Calculated properties

## MgHf2Co3 (space group P4/mmm)
r2SCAN+SOC results
magnetocrystalline anisotropy constant: 3.48 MJ/m³
magnetocrystalline anisotropy (MCA): 0.67 meV per magnetic atom

## Na5Eu4Si4O16F (space group I-4)
r²SCAN results
average Bader charge of Na: 0.89 e
average Bader charge of Eu: 2.16 e
average Bader charge of Si: 3.30 e
average Bader charge of O: -1.59 e
average Bader charge of F: -0.84 e

## Y8Si3AsTe3 (space group R-3m)
r2SCAN+rVV10 results
electric field gradient Vzz at Si: 0.52 ×10²¹ V/m²
(Vxx − Vyy)/Vzz at the Si site: 0.25
electric field gradient Vzz at As: 0.97 ×10²¹ V/m²
(Vxx − Vyy)/Vzz at the As site: 0.00
modulus of the arsenic nuclear quadrupole coupling e²Qq/h: 7.28 MHz
maximum arsenic nuclear quadrupole resonance (NQR) frequency: 3.64 MHz

## tetragonal Sc2TiRu5Si2 (space group P4/mbm)
r²SCAN results
electric field gradient Vzz at Sc: -2.48 ×10²¹ V/m²
(Vxx − Vyy)/Vzz at the Sc site: 0.78
modulus of the scandium nuclear quadrupole coupling e²Qq/h: 13.2 MHz
maximum scandium nuclear quadrupole resonance (NQR) frequency: 2.64 MHz
electric field gradient Vzz at Ti: -0.89 ×10²¹ V/m²
(Vxx − Vyy)/Vzz at the Ti site: 0.00

## V2Pd3Pt (space group Pmm2)
r²SCAN results
log-log slope of magnetic moment versus volume: 2.91
inverse volume compressibility: 191 GPa

## triclinic C14H18F6N2O2 (space group P-1)
r2SCAN+rVV10 results
effective hole mass along a direction tilted 7° from the c axis: 4.3 m0
effective hole mass along a direction 17° from the a axis: 14 m0
hole mass 10° off the (010) normal: 43 m0

## Y6C3Cl5 (space group C2/m)
r²SCAN results
N(EF): 0.16 per eV per atom

## beta-Rh2O3
r²SCAN results
conduction-band density-of-states effective mass: 2.3 m0
effective density of states at the conduction band edge at 300 K: 8.6e+19 cm⁻³
energy of the next conduction band above the lowest one: 0.00 eV
mh: 4.6 m0
effective hole mass for density of states calculations: 6.2 m0
NV (300 K): 3.9e+20 cm⁻³